Simulation summary

With RPBE//r²SCAN+rVV10, we obtain for the etch step (*Ge)(*GeH)2Ge(OCH3) + HF(g) → (*Ge)(*GeH)GeF(OCH3) + *GeH2 (HF breaking the Ge-Ge chain bond) on Ge(110) surface with each topmost Ge atom bonded to one H atom (1.36 nm² supercell) (remark: r2SCAN+rVV10 missed its lab check on barriers) an E_a (from the adsorbed state) of 2.18 eV, a transition-state energy relative to the separated reactants of 2.00 eV and a reverse barrier height of 0.81 eV.